Calculated properties

With MACE-MPA-0 (machine-learned potential), we obtain for CaLaNi2Pb2 in P-3m1 a volume of 23.4 Å³ per atom.

With HISS, we obtain for KNp2Te6 in Immm a net moment of 0.67 μB per atom.

Calculations on CdI2-type SiS2 (applied [0001]–[1-100] shear of +2.25%) with HSE06+D3 yield a mean distance to the nearest neighbour of 2.287 Å, a shortest distance from S to its first shell of neighbours of 2.287 Å and a longest distance from S to its first shell of neighbours of 2.289 Å.

With PET-MAD-S 1.6 (machine-learned potential), we obtain for HgGaAlSe3Te in P1 a bulk modulus of 35 GPa.

Calculations on Ba2AuO2I in R-3m with LAK yield a computed smallest direct gap of 2.552 eV.

As measured, HgTe (F-43m) has a formation enthalpy of -33.9 kJ/mol (298 K). Calculations on HgTe in P63/mmc with AM05 (remark: doubtful: it relaxed to a cell whose proportions differ from the given one's by over 8%) yield an energy of formation of -0.03 eV per atom.

With PET-MAD-S 1.6 (machine-learned potential), we obtain for LiLuH4 in I41/a an elastic constant C44 of 34.21 GPa, a Poisson's ratio (Hill average) of 0.314, a longitudinal speed of sound in a polycrystal of 4.038 km/s, a transverse speed of sound in a polycrystal of 2.102 km/s and an elastic Debye temperature of 325.7 K.

With rVV10, we obtain for C36H22Br3N10 in P-1 (under 0.5 GPa pressure) a net moment of 0.00 μB per atom.

With MACE-MPA-0 (machine-learned potential), we obtain for CrMoPt2Ni12 in Cmmm (applied [001]–[010] shear of +1.5%) an energy relative to the unstrained cell of 0.486 meV/atom and a shear stress of 0.870 GPa.

Calculations on HfSn2S6 in C2/m with MS1 (remark: doubtful: it includes the strain energy of another functional's geometry) yield an energy of formation of -0.77 eV per atom.

Calculations on Na2InBiI6 in R3 with hybrid DFT (HSE06) (remark: doubtful: the k-points may have missed a band edge, or a crossing of bands) yield a mean electron mass of 0.60 electron masses.

With PET-MAD-S 1.6 (machine-learned potential), we obtain for V4Pt5Pd in P4/mmm a bulk modulus of 224 GPa.